Relaxed structures from a DFT study of one impact of a neutral 25 eV Ar atom on α-cristobalite SiO2(101) with 4.9 single silanols per nm², after adding 4.9 HCl per nm²; incident along the normal, on a line that passes 1.69 Å from H 0.7 Å above the top and 1.79 Å from O at the top

They can include metastable forms, forms that only their symmetry keeps from distorting, and reference structures, such as a clean host or a free molecule. Many lattices were held, and may come from another functional. Learned potentials proposed many of the starting structures, and made any amorphous part.

A slab (8 Cl, 24 H, 64 O and 32 Si atoms), relaxed in r2SCAN with the first 40 atoms held:
128
Lattice="-2.0524 12.6918 0 -12.8567 0 0 0 0 24.4" pbc="T T F"
H -5.777 2.814 2
H -9.504 5.987 2
H -13.231 9.16 2
H -4.102 12.333 2
H -11.127 0.184 2.474
H -1.997 3.357 2.474
H -5.725 6.53 2.474
H -9.452 9.703 2.474
O -6.996 1.102 3.332
O -10.724 4.275 3.332
O -1.594 7.448 3.332
O -5.321 10.621 3.332
Si -6.268 2.542 3.355
Si -9.995 5.715 3.355
Si -13.722 8.888 3.355
Si -4.593 12.061 3.355
Si -10.603 0.295 3.843
O -3.59 0.518 3.773
Si -1.473 3.467 3.843
O -7.317 3.691 3.773
Si -5.201 6.64 3.843
O -11.045 6.864 3.773
Si -8.928 9.813 3.843
O -1.915 10.037 3.773
O -12.857 2.816 3.898
O -3.727 5.989 3.898
O -7.455 9.162 3.898
O -11.182 12.335 3.898
Si -7.625 0.017 4.345
O -10.474 1.84 4.29
Si -11.352 3.19 4.345
O -1.344 5.013 4.29
Si -2.223 6.363 4.345
O -5.071 8.186 4.29
Si -5.95 9.536 4.345
O -8.799 11.358 4.29
O -5.051 2.577 4.414
O -8.778 5.75 4.414
O -12.506 8.923 4.414
O -3.376 12.096 4.414
Si -3.753 1.72 4.846
Si -7.481 4.891 4.849
Si -11.207 8.066 4.846
Si -2.078 11.237 4.849
O -2.444 2.674 4.878
O -6.174 5.849 4.878
O -9.899 9.02 4.878
O -13.629 12.195 4.878
O -7.55 0.643 5.849
O -11.325 3.805 5.842
O -2.148 6.989 5.849
O -5.922 10.151 5.842
O -3.967 1.13 6.334
O -7.693 4.294 6.339
O -11.421 7.476 6.334
O -2.29 10.64 6.338
Si -8.065 0.423 7.368
Si -11.783 3.606 7.371
O -3.443 5.353 7.371
Si -2.663 6.769 7.368
Si -6.38 9.952 7.371
O -10.897 11.699 7.371
O -12.522 2.184 7.533
O -7.118 8.53 7.533
O -1.792 0.619 7.756
Si -3.259 1.309 7.781
O -9.085 1.607 7.794
O -5.502 3.784 7.752
Si -6.971 4.464 7.782
O -12.818 4.77 7.799
O -9.246 6.966 7.756
Si -10.714 7.655 7.781
O -3.683 7.953 7.794
O -12.956 10.13 7.752
Si -14.426 10.81 7.781
O -7.415 11.116 7.798
O -3.072 2.875 8.149
O -10.527 9.221 8.149
O -6.818 6.027 8.156
O -14.273 12.374 8.156
O -10.499 3.723 8.348
Si -4.026 4.17 8.295
O -5.096 10.07 8.348
Si -11.481 10.516 8.295
O -6.852 0.441 8.446
Si -0.324 0.967 8.354
O -1.45 6.787 8.446
Si -7.778 7.314 8.354
Si -9.232 2.841 8.84
Si -3.829 9.188 8.839
O -4.221 0.605 8.873
O -7.879 3.721 8.894
Si -12.967 5.979 8.865
O -11.675 6.951 8.873
O -2.476 10.067 8.894
Si -7.565 12.324 8.865
O -0.421 1.387 9.936
O -7.876 7.733 9.936
Cl -4.084 4.746 10.235
Cl -11.539 11.092 10.236
O -9.599 2.359 10.36
O -13.102 5.343 10.37
O -4.196 8.705 10.36
O -7.7 11.688 10.369
H -0.929 0.734 10.537
H -8.382 7.08 10.537
H -12.526 2.391 10.715
H -7.124 8.736 10.715
H -10.988 2.963 10.939
H -12.298 4.031 10.885
H -5.586 9.308 10.939
H -6.895 10.376 10.885
H -8.895 2.463 11.055
H -12.936 5.983 11.116
H -3.493 8.809 11.055
H -7.535 12.328 11.116
O -11.961 3.124 11.206
O -6.559 9.469 11.206
Cl -9.393 5.768 11.527
Cl -3.993 12.115 11.53
H -3.496 0.33 12.268
H -8.284 4.326 12.302
H -10.948 6.68 12.266
H -2.885 10.672 12.304
Cl -4.674 0.875 12.63
Cl -7.64 3.195 12.624
Cl -12.126 7.225 12.626
Cl -2.242 9.54 12.627

A slab after an impact (8 Cl, 24 H, 64 O and 32 Si atoms), relaxed in r2SCAN with the first 40 atoms held:
128
Lattice="-2.0524 12.6918 0 -12.8567 0 0 0 0 24.4" pbc="T T F"
H -5.777 2.814 2
H -9.504 5.987 2
H -13.231 9.16 2
H -4.102 12.333 2
H -11.127 0.184 2.474
H -1.997 3.357 2.474
H -5.725 6.53 2.474
H -9.452 9.703 2.474
O -6.996 1.102 3.332
O -10.724 4.275 3.332
O -1.594 7.448 3.332
O -5.321 10.621 3.332
Si -6.268 2.542 3.355
Si -9.995 5.715 3.355
Si -13.722 8.888 3.355
Si -4.593 12.061 3.355
Si -10.603 0.295 3.843
O -3.59 0.518 3.773
Si -1.473 3.467 3.843
O -7.317 3.691 3.773
Si -5.201 6.64 3.843
O -11.045 6.864 3.773
Si -8.928 9.813 3.843
O -1.915 10.037 3.773
O -12.857 2.816 3.898
O -3.727 5.989 3.898
O -7.455 9.162 3.898
O -11.182 12.335 3.898
Si -7.625 0.017 4.345
O -10.474 1.84 4.29
Si -11.352 3.19 4.345
O -1.344 5.013 4.29
Si -2.223 6.363 4.345
O -5.071 8.186 4.29
Si -5.95 9.536 4.345
O -8.799 11.358 4.29
O -5.051 2.577 4.414
O -8.778 5.75 4.414
O -12.506 8.923 4.414
O -3.376 12.096 4.414
Si -3.749 1.721 4.851
O -2.444 2.678 4.877
Si -7.477 4.891 4.855
O -6.173 5.851 4.877
Si -11.204 8.067 4.851
O -9.899 9.024 4.877
Si -2.074 11.238 4.854
O -13.627 12.199 4.877
O -2.175 6.995 5.844
O -5.948 10.14 5.85
O -7.607 0.619 5.857
O -11.347 3.793 5.85
O -11.382 7.486 6.349
O -3.926 1.143 6.35
O -7.649 4.302 6.354
O -2.242 10.646 6.352
Si -8.001 0.333 7.402
Si -11.732 3.496 7.388
O -3.263 5.198 7.356
Si -2.601 6.674 7.371
Si -6.334 9.843 7.387
O -12.378 2.027 7.519
O -6.99 8.378 7.519
O -10.71 11.556 7.494
O -1.723 0.59 7.73
O -5.437 3.766 7.735
O -9.18 6.93 7.731
O -12.889 10.109 7.739
Si -3.204 1.238 7.801
Si -6.929 4.392 7.808
Si -10.663 7.576 7.8
Si -14.383 10.733 7.807
O -9.072 1.425 7.925
O -12.81 4.574 7.918
O -3.675 7.752 7.92
O -7.404 10.93 7.916
O -3.068 2.77 8.312
O -10.422 3.622 8.325
Si -3.966 4.11 8.32
O -6.815 5.918 8.321
O -10.523 9.103 8.32
O -5.021 9.955 8.32
O -14.271 12.258 8.323
O -6.696 0.434 8.354
Si -0.272 0.896 8.384
O -1.317 6.751 8.354
Si -7.732 7.243 8.386
Si -11.437 10.43 8.383
O -11.571 6.757 8.849
O -4.104 0.417 8.855
Si -9.192 2.73 8.877
O -7.808 3.554 8.875
Si -12.918 5.875 8.87
Si -3.791 9.061 8.869
O -2.408 9.889 8.867
Si -7.506 12.23 8.87
O -0.424 1.397 9.937
O -7.88 7.742 9.939
Cl -4.079 4.808 10.216
Cl -11.607 11.03 10.307
O -9.604 2.342 10.407
O -13.126 5.334 10.4
O -4.19 8.684 10.406
O -7.724 11.681 10.396
H -0.951 0.765 10.541
H -8.388 7.096 10.544
H -12.53 2.406 10.712
H -7.13 8.757 10.717
H -10.998 2.986 10.94
H -12.323 4.051 10.9
H -5.593 9.324 10.927
H -6.909 10.397 10.9
H -8.932 2.448 11.131
H -12.978 6.003 11.124
H -3.507 8.858 11.109
H -7.598 12.355 11.119
O -11.971 3.14 11.205
O -6.56 9.485 11.204
Cl -9.426 5.754 11.494
Cl -4.066 12.145 11.502
H -3.573 0.4 12.202
H -10.974 6.671 12.221
H -2.952 10.75 12.286
H -8.43 4.314 12.392
Cl -4.739 0.981 12.542
Cl -12.137 7.245 12.598
Cl -2.275 9.637 12.625
Cl -7.854 3.177 12.816

A slab after an impact (8 Cl, 24 H, 64 O and 32 Si atoms), relaxed in r2SCAN with the first 40 atoms held:
128
Lattice="-2.0524 12.6918 0 -12.8567 0 0 0 0 24.4" pbc="T T F"
H -5.777 2.814 2
H -9.504 5.987 2
H -13.231 9.16 2
H -4.102 12.333 2
H -11.127 0.184 2.474
H -1.997 3.357 2.474
H -5.725 6.53 2.474
H -9.452 9.703 2.474
O -6.996 1.102 3.332
O -10.724 4.275 3.332
O -1.594 7.448 3.332
O -5.321 10.621 3.332
Si -6.268 2.542 3.355
Si -9.995 5.715 3.355
Si -13.722 8.888 3.355
Si -4.593 12.061 3.355
Si -10.603 0.295 3.843
O -3.59 0.518 3.773
Si -1.473 3.467 3.843
O -7.317 3.691 3.773
Si -5.201 6.64 3.843
O -11.045 6.864 3.773
Si -8.928 9.813 3.843
O -1.915 10.037 3.773
O -12.857 2.816 3.898
O -3.727 5.989 3.898
O -7.455 9.162 3.898
O -11.182 12.335 3.898
Si -7.625 0.017 4.345
O -10.474 1.84 4.29
Si -11.352 3.19 4.345
O -1.344 5.013 4.29
Si -2.223 6.363 4.345
O -5.071 8.186 4.29
Si -5.95 9.536 4.345
O -8.799 11.358 4.29
O -5.051 2.577 4.414
O -8.778 5.75 4.414
O -12.506 8.923 4.414
O -3.376 12.096 4.414
Si -3.749 1.723 4.85
Si -11.204 8.068 4.85
O -2.443 2.677 4.876
Si -7.472 4.891 4.858
O -6.176 5.86 4.876
O -9.898 9.023 4.876
Si -2.071 11.237 4.86
O -13.631 12.205 4.875
O -7.589 0.646 5.845
O -11.351 3.798 5.848
O -5.949 10.141 5.849
O -2.211 6.965 5.857
O -3.932 1.15 6.35
O -7.591 4.292 6.359
O -11.391 7.497 6.351
O -2.195 10.642 6.364
Si -8.015 0.33 7.374
Si -11.747 3.504 7.383
Si -2.61 6.682 7.4
Si -6.342 9.845 7.385
O -10.735 11.546 7.37
O -12.403 2.041 7.514
O -3.271 5.214 7.494
O -6.989 8.378 7.518
O -1.732 0.585 7.732
O -9.186 6.933 7.725
Si -3.212 1.237 7.802
Si -6.925 4.389 7.841
Si -10.665 7.588 7.799
Si -14.382 10.743 7.844
O -9.084 1.414 7.92
O -5.436 3.759 7.882
O -12.815 4.593 7.912
O -3.675 7.78 7.919
O -12.895 10.108 7.878
O -7.421 10.924 7.914
O -3.056 2.759 8.329
O -10.439 3.615 8.323
O -6.822 5.923 8.327
O -10.511 9.116 8.317
O -5.034 9.972 8.323
O -14.274 12.277 8.326
O -6.727 0.408 8.353
Si -0.284 0.908 8.384
Si -3.954 4.096 8.431
O -1.306 6.784 8.352
Si -7.739 7.247 8.383
Si -11.398 10.463 8.37
O -4.124 0.415 8.844
Si -9.211 2.721 8.872
O -7.837 3.557 8.88
Si -12.918 5.893 8.866
O -11.57 6.77 8.852
Si -3.807 9.08 8.877
O -2.43 9.912 8.893
Si -7.523 12.225 8.866
O -0.427 1.41 9.938
O -7.893 7.747 9.936
Cl -11.416 11.172 10.265
O -9.617 2.34 10.406
Cl -4.017 4.726 10.35
O -13.134 5.348 10.393
O -4.237 8.687 10.4
O -7.727 11.687 10.398
H -0.922 0.754 10.545
H -8.416 7.104 10.534
H -12.542 2.422 10.703
H -7.153 8.751 10.706
H -11.009 3.002 10.942
H -12.332 4.067 10.896
H -5.621 9.331 10.937
H -6.945 10.396 10.896
H -8.914 2.439 11.101
H -12.987 6.022 11.115
H -3.576 8.718 11.138
H -7.548 12.357 11.114
O -11.982 3.156 11.201
O -6.593 9.485 11.203
Cl -9.478 5.773 11.463
Cl -3.969 12.086 11.494
H -3.47 0.31 12.18
H -8.308 4.376 12.195
H -11.028 6.737 12.181
H -3.056 10.595 12.437
Cl -7.582 3.299 12.533
Cl -12.188 7.32 12.538
Cl -4.627 0.905 12.552
Cl -2.618 9.42 12.904
